- triclinic Fe₂CoPt₅Ni₄ [P1]: EAM (force field) isotropic aggregate VS 1.786 km/s, θD from elastic constants 260.1 K
- orthorhombic Al₂NP [Pmn2₁], neutral N vacancy defect, 32-atom cell, μi = μi(pure element): GGA-PBEsol defect formation enthalpy ΔHf 3.97 eV
- tetragonal ScHfIr₂(1 0 0) surface [I4/mmm], 4.4 Å slab: GGA-PBEsol surface energy 1.89 J m-2
- tetragonal Sc₅Pd₄Al(1 0 1) surface [P4/mmm], 9.7 Å slab: GGA-PBEsol surface energy 1.76 J m-2
- rhombohedral V₃CrSe₈ [R3̄m], atomically thin sheet, 1 layer thick: HSE (remark: doubtful: it includes the strain energy of another functional's geometry) ΔHf -0.82 eV/atom
- NpOBr [P4/nmm]: rev-vdW-DF2 (remark: doubtful) density of states N(E) averaged over approximately EF ± 0.4 eV 1.736 states/eV per atom, spin polarization near the Fermi level 99.74 %
- L12 TaCo3 [Pm-3m]: WC density of states N(E) averaged over approximately EF ± 0.4 eV 1.065 states/eV per atom
- monoclinic CaGe₂O₅, Zn replacing Ge (6-fold site), substitution level 1/8: GGA-PBEsol total spin moment ms of the cell 2 μ_B, largest on-site spin moment 0.384 μ_B
- tetragonal Ru₄NiAl₅(1 1 0) surface [P4/mmm], 8.4 Å slab: r²SCAN surface energy 2.33 J m-2
- monoclinic Mg₃Ga₂GeO₈ [Cm], neutral O vacancy defect (site 1 of 8), 28-atom cell, μi = μi(pure element): r2SCAN+rVV10 defect formation enthalpy ΔHf 4.96 eV
- tetragonal In₂GeTe [I4̄2d]: HSE theoretical width of the largest electronic gap close to EF 0.403 eV, theoretical HOMO-LUMO energy gap ΔEHL 0.403 eV
- monoclinic Hg₄TeSO₈ [P2], atomically thin sheet, 1 layer thick: rev-vdW-DF2 cleaving energy 0.45 J m-2
- orthorhombic CrCoB [Fmmm]: GGA-PBEsol cell volume per atom 8.7 Å³ per atom
- tetragonal Zr₂Nb₂Pd [I4/mmm]: MACE-MPA-0 (machine-learned potential) (remark: without LO-TO splitting) highest phonon wavenumber at q = 0 (without LO–TO splitting) 198 cm^-1
- PtNi2 [C2/m], (100) surface, 3.9 Å film: N12 density of states N(E) averaged over approximately EF ± 0.2 eV 1.708 states/eV per atom, spin polarization near the Fermi level -78.14 %, largest on-site spin moment 0.837 μ_B
- tetragonal InAl₂As₂Sb(1 0 0) surface [I4̄m2], 6.3 Å slab: GGA-PBEsol surface energy 0.68 J m-2
- cubic ordered Mg₂Si₀.₂₅Sn₀.₇₅ [Pm3̄m]: PET-OMat-S (machine-learned potential) K0 44 GPa
- tetragonal CrCo₃ [P4/mmm]: PBEsol+DMFT maximum long-time d-shell magnetic moment in the paramagnetic phase 0.717 μ_B, maximum instantaneous local moment of a d shell 2.091 μ_B
- CeNiAl3Si [Cm]: PET-OMat-S (machine-learned potential) modulus of rigidity (Hill average) 61.55 GPa, E_VRH 150.6 GPa, largest normal-mode wavenumber at the simulation cell's Brillouin-zone center 409.1 cm^-1, mixing enthalpy with respect to Cmcm CeNiAl₄ and Cmcm CeNiSi₄ -29.66 meV atom⁻¹, Poisson's ratio (Hill) 0.224, longitudinal wave velocity of the polycrystalline aggregate 5.896 km/s
- MgZrAl, (101̄0) thin film, film thickness ~14 Å, plane indexed on the ordered lattice: GGA-PBEsol (remark: doubtful: the average over energy may be far from the value at the Fermi level itself, and can even change the other way) density of states N(E) averaged over approximately EF ± 0.2 eV 0.811 states/eV per atom
- CsRb4Br5 [Immm], (100) surface, 9.8 Å film: SCAN+rVV10 ionization energy 5.70 eV
- Ca3PdGa3Ge2 [P31m], neutral Ge-on-Pd antisite, 54-atom cell, from the pure elements: mBEEF (remark: doubtful: it includes the strain energy of another functional's geometry) defect formation enthalpy ΔHf 1.18 eV
- triclinic barium bismuthate [P1̄], Pb replacing Bi (site 2 of 2), substitution level 1/6: vdW-DF2 (remark: doubtful: it includes the strain energy of another functional's geometry) energy of substitution 0.67 eV
- Ba2RhAgN [P4/mmm]: r²SCAN unit-cell parameter a 5.772 angstrom, lattice constant c 3.799 angstrom
- hexagonal trivanadium tetrasulfide [P6₃/m]: revTPSS (remark: doubtful: it includes the strain energy of another functional's geometry) ΔHf -1.06 eV/atom
- hexagonal ZrCrGe [P6̄2m]: HSE magnetic moment 0.75 μB/atom
- tetragonal Ta₂MoGa [P4/mmm], Al replacing Ga, substitution level 1/8: GGA-PBEsol density of states N(E) averaged over approximately EF ± 0.4 eV 0.592 states/eV per atom
- ilmenite-type lithium niobate [R3̄], Na replacing Nb, substitution level 1/8: r²SCAN unit-cell parameter a 5.239 angstrom, lattice constant c 14.29 angstrom, avg. dopant–NN distance (6 neighbors) 2.358 angstrom, atomic volume change ΔΩ/Ω0 1.587 %
- monoclinic RhSbSe₄ [C2/m], atomically thin sheet, 4 ML: r2SCAN+D3(BJ) E_vac − E_CBM 4.97 eV
- cubic Al₅Se₈(0 0 1) surface [F4̄3m], 5.2 Å slab: r²SCAN electron work function 5.96 eV
- monoclinic Sc₈FeCu₂(1 1 0) surface [C2/m], 4.5 Å slab: PBEsol+DMFT maximum long-time d-shell magnetic moment in the paramagnetic phase 0.037 μ_B, maximum instantaneous local moment of a d shell 1.626 μ_B, effective mass enhancement 1.005
- tetragonal diiron silicide [P4/mmm]: r²SCAN density of states N(E) averaged over approximately EF ± 0.2 eV 0.488 states/eV per atom, spin polarization near the Fermi level -45.49 %, largest on-site spin moment 2.785 μ_B